With HSE06-D3(BJ)//r2SCAN+rVV10, we obtain for the reaction Cl* + H* → HCl(g) (recombinative desorption) at the two atoms of one dimer (Si-Cl and Si-H) on otherwise H-covered Si(001)-2×1, with one C atom in the nearest like top site that isn't bonded to the site (2.36 nm² cell) (remark: r2SCAN+rVV10 missed its lab check on barriers; the saddle may be that of another motion) an E_act of 2.68 eV, a ΔE‡_rev (adsorbed products) of 0.00 eV and an overall activation energy, largest rise from any state to a later one, with desorption included of 2.98 eV.
Calculations on the etch step (*O)3TiF + H2O(g) → (*O)2TiF(OH)···*OH (H2O adding across the Ti-O back bond; Ti in place of the reacting Si atom) on hydroxylated α-cristobalite SiO2(101) (4.9 OH/nm², single silanols) (1.63 nm² surface cell) with r2SCAN+rVV10 (remark: this method missed its lab check on barriers) yield an E_act (adsorbed reactants → TS) of 0.70 eV, a ΔE_TS vs. isolated reactants of -0.04 eV and a reverse barrier of 0.19 eV.
Calculations on the etch step (*Si)3SiH + H2(g) → (*Si)2SiH2 + *SiH (H2 breaking the Si-Si back bond) on Si(111) with one H on each top Si atom (1.15 nm² surface cell) with r2SCAN+rVV10 (remark: this method missed its lab check on barriers) yield an E(TS) − E(adsorbed state) of 2.76 eV, a ΔE_TS (relative to the separated reactants) of 2.75 eV and a reverse barrier of 1.90 eV.
Calculations on the reaction O-H* + HfI4 → O-HfI3* + HI on OH-terminated a-MoO3 (4.1 OH/nm²) as a model for molybdenum native oxide (1.46 nm² supercell) with rev-vdW-DF2//r2SCAN+rVV10 (remark: r2SCAN+rVV10 missed its lab check on barriers; includes a rearrangement of the surface; one patch of a glass that a learned potential made) yield a surface reaction barrier starting from the adsorbed state of 0.61 eV.
With r2SCAN+rVV10, we obtain for the reaction NH2* + H* → NH3(g) (recombinative desorption) at two neighbouring top atoms (Ga-NH2 and Ga-H) on otherwise H-terminated Al0.25Ga0.75N(0001) (3/4 ML H, 1.04 nm² supercell) (remark: this method missed its lab check on barriers; one random arrangement of the alloy; the surface rearranged as it relaxed) an E_act of 1.60 eV, a ΔE‡_rev (adsorbed products) of 0.49 eV and an overall activation energy, largest rise from any state to a later one, with desorption included of 2.91 eV.
Calculations on the reaction H* + H* → H2(g) (recombinative desorption) at neighbouring atoms of two dimers in one row (Ge-H and Ge-H) on H-covered Si(001)-2×1, with its top three layers of Ge (2.36 nm² surface cell) with RPBE//r2SCAN+rVV10 (remark: r2SCAN+rVV10 missed its lab check on barriers; no saddle was found) yield an E_act of 1.38 eV.
Calculations on the reaction Mo(CO)6 → Mo(CO)5* + CO (neutral ligand's displacement) on β-Si3N4(0001) with 6.0 NH2 and 6.0 NH per nm² (1.50 nm² cell) with r2SCAN+rVV10 (remark: not checked against measurements) yield a barrier height referenced to the adsorbed state of 1.37 eV, an energy of the transition state above the separated reactants of 0.94 eV, a ΔE‡_rev (adsorbed products) of 0.75 eV and an overall activation energy, largest rise from any state to a later one, with desorption included of 1.37 eV.
Calculations on the reaction AlMe3 → AlMe2* + Me* (AlMe3 = trimethylaluminium) on a-HfO2 (6.7 OH/nm²) (1.19 nm² supercell) with rev-vdW-DF2//r2SCAN+rVV10 (remark: r2SCAN+rVV10 missed its lab check on barriers; one patch of a glass that a learned potential made) yield a surface reaction barrier starting from the adsorbed state of 0.58 eV and a saddle-point energy relative to the isolated reactants of -0.79 eV.